Q: What does PBEsol give for silicon impurity diffusion along the Σ7 [-111](321) STGB of FCC iridium (remark: the same calculation in r2SCAN missed its lab check)?
A: The substitutional Si energy relative to the most stable Si site there is 0.00 eV, the energy difference between the substitutional Si–vacancy pair on Ir sites and the most stable state of Si there is 1.27 eV and the ΔE_int for Si (interstitial or interstitialcy, relative to the most stable Si state there) is 0.33 eV.